First-principles data

Ta(OH)2I3 + H2O → Ta(OH)3I2 + HI TS (protolysis, gas phase), step 2 of 2 along the singlet reaction coordinate / ωB97X-D3(BJ) / imaginary frequency magnitude 614 cm^-1 / q_Hirshfeld (first reactant fragment) -0.03 e